According to r2SCAN meta-GGA, the 12 O atoms (those within 4 Å of the defect) at interstitial H (charge -1; as H on metal; nearest metals In at 1.8 Å, Ga at 2.7 Å, Zn at 2.8 Å, Ga at 3.1 Å and In at 3.3 Å) in low-density non-crystalline InGaZnO₄ (mass density 4.75 g/cm³) (remark: not checked against measurements; a learned potential made the glass; usually not the lowest form at this charge; without the cell's charged background, about 0.2 eV higher per unit of positive charge) has a mean initial-state O 1s binding-energy shift (relative to the same atoms without the defect) of -0.10 eV.